Calculations on the (100) surface of MgPtIn4 in I4/mcm (10.3 Å film) with HSE06 hybrid DFT yield a work function of 3.98 eV.

With r2SCAN-L, we obtain for Cu1 Pt1 Ru2 Zn1 in C2/c, no. 15 a density of states within about 0.4 eV of the Fermi level of 1.081 states/eV per atom.

With DFT (PBEsol), we obtain for MnFe2Pt2Ni in P4/mmm (remark: not the ground state) a density of states within about 0.2 eV of the Fermi level of 0.858 states/eV per atom, a spin polarisation near the Fermi level of -42.21 % and a largest spin moment on one atom of 3.504 μB.

Calculations on In1 Sb1 Sn1 in F4̄3m, no. 216 with HSE06 hybrid DFT (remark: doubtful) yield a density of states within about 0.4 eV of the Fermi level of 0.252 states/eV per atom.

With HSE06 hybrid DFT, we obtain for Hg1 S1 Se2 Zn2 in Cm, no. 8 a theoretical widest gap near the Fermi level of 1.408 eV and a theoretical gap between filled and empty levels of 1.408 eV.

Calculations on La2 P1 Sr1(112̄0) in R3m, no. 160 (6.1 Å thick film) with r2SCAN meta-GGA yield a mean distance to the nearest neighbour of 3.161 Å, a distance between the film's outermost nuclei of 4.212 Å and a shortest distance between two atoms of 2.804 Å.

With HSE06 hybrid DFT, we obtain for the (010) surface of Mn6Co5Ga in Cmmm (18.1 Å film) a density of states within about 0.2 eV of the Fermi level of 0.281 states/eV per atom, a spin polarisation near the Fermi level of -22.17 % and a largest spin moment on one atom of 4.081 μB.

Calculations on a substitutional Fe impurity at the Sn site (Fe_Sn) in cubic barium stannate (1/8 substitution) with r2SCAN meta-GGA yield a lattice constant a of 4.111 Å, a mean distance from the doped site to its 6 nearest neighbours of 2.000 Å and a change in volume per atom of -1.435 %.

Calculations on Si4 Ta3 Zr2 in P2₁/c, no. 14 with r2SCAN meta-GGA yield a density of states within about 0.4 eV of the Fermi level of 0.334 states/eV per atom.

Calculations on a substitutional Bi impurity at the S site (Bi_S) (next to 2 Co, 1 Cr and 1 Mg) in Co1 Cr1 Mg1 S4 in Imma, no. 74 (1/16 substitution) with r2SCAN meta-GGA yield a substitution energy of 2.90 eV.

Calculations on Cu1 Mo1 Ti6 in I4/mmm, no. 139 with SOGGA yield a density of states within about 0.2 eV of the Fermi level of 1.248 states/eV per atom.

Calculations on YLuSc2Ta4O16 in C2 with r2SCAN meta-GGA yield a hole mass (harmonic mean over directions) of 2.095 m_e and an energy of mixing from LuScTa2O8 and YScTa2O8 in the C2 structure of 0.157 meV/atom.

Calculations on HfRh4Ga3 in P4/mmm with HSE06 hybrid DFT yield a density of states within about 0.4 eV of the Fermi level of 0.265 states/eV per atom.

Calculations on a neutral vacant H site (Va_H) in As1 H2 Mn1 O5 in C2/c, no. 15 (36-atom host supercell) with CAM-B3LYP (remark: not the ground state) yield a theoretical widest gap near the Fermi level of 6.224 eV, a theoretical gap between filled and empty levels of 6.224 eV, a net spin moment of the cell of 15 μB and a largest spin moment on one atom of 3.450 μB.

Calculations on a neutral Ni vacancy (next to 5 Ge, 4 Ni and 4 Pd) in Pd3Ni5Ge4 in Pm (24-atom cell, from the pure elements) with DFT (PBEsol) yield a formation energy of 0.77 eV.

With HISS, we obtain for a two-dimensional crystal of Ge1 O6 Pd2 an electron affinity of 6.02 eV.

With DFT (PBEsol), we obtain for the neutral Y self-interstitial (Yᵢ) in Al1 O6 Y3 in R3̄, no. 148 (supercell size: 40 atoms, reference: pure elements) a formation energy of 5.15 eV.

Calculations on a substitutional S impurity at the P site (S_P) (site 1 of 2) in Al1 As2 B3 P2 in P3m1, no. 156 (1/8 substitution) with TPSS yield a density of states within about 0.4 eV of the Fermi level of 0.164 states/eV per atom.

With HSE06 hybrid DFT, we obtain for P1 Pt6 Y2(0001) in R3̄m, no. 166 (22.7 Å thick film) a work function of 4.67 eV.

With HSE06 hybrid DFT, we obtain for a neutral vacant Nb site (Va_Nb) (site 3 of 3) in Al1 C4 Hf1 Nb6 in P6̄m2, no. 187 (48-atom host supercell) a density of states within about 0.4 eV of the Fermi level of 0.379 states/eV per atom.

With SOGGA, we obtain for a substitutional Pb impurity at the Ga site (Pb_Ga) (site 1 of 3) in Fe1 Ga1 in R3̄m, no. 166 (1/13 substitution) a density of states within about 0.4 eV of the Fermi level of 0.756 states/eV per atom, a spin polarisation near the Fermi level of -47.07 %, a net spin moment of the cell of 25.91 μB and a largest spin moment on one atom of 2.275 μB.

With DFT (PBEsol), we obtain for scandium(III) telluride(101̄1) in R3̄c, no. 167 (8.9 Å thick film) an ionization energy of 5.38 eV.

With AM05, we obtain for a neutral vacant Zn site (Va_Zn) (site 2 of 3) in Au4 In1 Zn3 in P4/mmm, no. 123 (supercell size: 32 atoms, reference: pure elements) (remark: doubtful: it includes the strain energy of another functional's geometry) a formation energy of 0.70 eV.

With DFT (PBEsol), we obtain for a neutral Ca interstitial in Ca2Pt4GaSn3 in P-4m2 (30-atom cell, from the pure elements) a formation energy of 1.06 eV.